Calculated properties

According to r²SCAN, the (010) surface of monoclinic KO3Cl (d_slab = 11.2 Å) has an IP of 6.95 eV.
At the GGA-PBEsol level, neutral V_Bi in trigonal Bi2O2S (bismuth oxysulphide) (P-3m1) (supercell size: 30 atoms) shows an avg. 1NN radial relaxation around the defect (+ outward, − inward) of 0.319 Å and a max. displacement of host atoms of 0.410 Å.
At the GGA-PBE level, a neutral Ir vacancy in WTiIr2O8 (Immm) (24-atom cell) shows a DOS near E_F (about ±0.4 eV) of 0.368 states/eV per atom.
According to GGA-PBE, the (11-20) surface of trigonal Cr2NCl (P3m1) (d_slab = 4.7 Å) (remark: doubtful: it includes the strain energy of another functional's geometry) has a γ_surf of 0.62 J/m^2.
At the GGA-PBEsol level, the (010) surface of orthorhombic W4Nb (Fmmm) (d_slab = 6.7 Å) shows a mean nearest-neighbor separation of 2.698 Å, a height difference between the highest and lowest nuclei in the film of 4.656 Å and a smallest interatomic separation of 2.675 Å.
According to GGA-PBEsol, the (010) surface of Pd5PtGe3 (Amm2) (11.5 Å film) has a mean nearest-neighbor separation of 2.474 Å, a height difference between the highest and lowest nuclei in the film of 9.840 Å and a smallest interatomic separation of 2.403 Å.
At the r²SCAN level, monoclinic Nb3Ta3C4N2 (C2) (remark: doubtful: it includes the strain energy of another functional's geometry) shows a formation energy referenced to the C2 phases of TaNbN2 and TaNbC2 of -32.92 meV/atom.
At the HSEsol level, a sheet of 1T-Sc2CCl2 (P-3m1) (3 layers) shows an IP of 6.42 eV.